DFT results

TPSS run on V₅Ta₃ (space group P4/mmm) finished: density of states within about 0.2 eV of the Fermi energy = 1.609 states/eV per atom